1. Hg2GeSiP4 (space group I-4, No. 82): HSE06 net moment 0.00 μB/atom
2. Cu2MgGeTe4 (space group I-4, No. 82): r2SCAN net moment 0.00 μB/atom
3. SnP2N4 (space group Pna21, No. 33): r²SCAN+rVV10 net moment 0.00 μB/atom
4. Co3RuPd2 (space group P4/mmm): r2SCAN net moment 1.24 μB/atom
5. RbLiO2 (space group Pnma, No. 62): r2SCAN net moment 0.00 μB/atom
6. CsNb6Sb6 (space group R-3m): r²SCAN+rVV10 net moment 0.00 μB/atom
7. LiAgAu2Ti2O6 (space group Cmcm, No. 63): r2SCAN net moment 0.00 μB/atom
8. Mn4Rh3Pd2Cd3 (space group P4/mmm, No. 123): r2SCAN net moment 0.00 μB/atom
9. YAgThTe4 (space group P2/m, No. 10): r²SCAN+D4 net moment 0.00 μB/atom
10. CaTmAu2 (space group Fm-3m): MS2 (remark: 4f moments left out) net moment 0.00 μB/atom
11. Cs2SnTeSe2 (space group C2/m, No. 12): r²SCAN+rVV10 net moment 0.00 μB/atom
12. NaCu3S2 (space group Fd-3m, No. 227): r²SCAN+rVV10 net moment 0.00 μB/atom
13. SbAsO4 (space group P21/m, No. 11): HSE06 net moment 0.00 μB/atom
14. CaCe3Co4Si4 (space group P4mm, No. 99): r2SCAN net moment 0.02 μB/atom
15. Ra2Ga2Se5 (space group Pbca, No. 61): r²SCAN+rVV10 net moment 0.00 μB/atom
16. Hf11Au6N6 (space group Pmmn, No. 59): r2SCAN net moment 0.00 μB/atom
17. NiPt3Si4 (space group Pmn21, No. 31): r2SCAN net moment 0.00 μB/atom
18. In2Ga4Si3O15 (space group P21/m, No. 11): HSEsol net moment 0.00 μB/atom
19. CrTa16Mo7O48 (space group Cm, No. 8): r²SCAN+U net moment 0.00 μB/atom
20. TaNb2O3 (space group P4/mmm): r2SCAN net moment 0.00 μB/atom
21. TiSi2O6 (space group Pbca): r2SCAN net moment 0.00 μB/atom
22. AlNbS2I5 (space group C2/m, No. 12): rev-vdW-DF2 net moment 0.00 μB/atom
23. Ge2P2Se6 (space group R-3, No. 148): r²SCAN+rVV10 net moment 0.00 μB/atom
24. Sr3LaAlNb4SiO14 (space group P21, No. 4): r2SCAN net moment 0.00 μB/atom